{"compound": "Ru(0001), with a full layer of H in fcc hollows", "system": "surface Ru atom (bonded to 2 H and 9 Ru; level with the adsorbate-free surface's top heavy atom) beside reacted CF (turned into CHF (with H from the slab, on Ru)), coverage 0.99 per nm²", "method": "r2SCAN on r2SCAN+rVV10 geometries", "remark": "other products may be lower", "Bader charge of Ru (ground state) [e]": 0.23, "Bader charge of Ru (with the core hole, counting its charge) [e]": -0.09}
{"compound": "bare RuAl(110)", "system": "surface Ru atom (bonded to 6 Al and 4 Ru, and to C and Al of the adsorbate; 0.1 Å above the adsorbate-free surface's top heavy atom) beside reacted AlMe2(OiPr) (split into C4H10AlO (on Al and Ru) and CH3 (on Ru)), coverage 1.00 per nm²", "method": "r2SCAN on r2SCAN+rVV10 geometries", "remark": "other products may be lower", "Bader charge of Ru (ground state) [e]": -1.76, "Bader charge of Ru (with the core hole, counting its charge) [e]": -1.63}